First-principles data

ordered Mg0.5Zn0.5O (space group P4/mmm) was studied in DFT-PBE (remark: doubtful), where its static ε_r equals 17.8.
Within DFT-PBEsol, GaAlAg2Te4 (space group I-4) (remark: doubtful) is found to have a static ε_r of 12.8.